First-principles data

MnScInBr₆ (P312); r2SCAN+U+rVV10; net magnetic moment μ: 0.00 μB/atom
Sc₆Rh₂Pd (Fmmm); r²SCAN; ⟨V_Bader⟩(Sc): 14.6 Å3; ⟨V_Bader⟩(Rh): 29.2 Å3; ⟨V_Bader⟩(Pd): 27.9 Å3
LiBiP2Se6 (R-3); r2SCAN+rVV10; formation energy: -0.46 eV per atom
Gd₃CoAl₃Ge₂ (P6̄2m); r²SCAN; ⟨V_Bader⟩(Gd): 17.9 Å3; ⟨V_Bader⟩(Co): 23.0 Å3; ⟨V_Bader⟩(Al): 14.2 Å3; ⟨V_Bader⟩(Ge): 28.6 Å3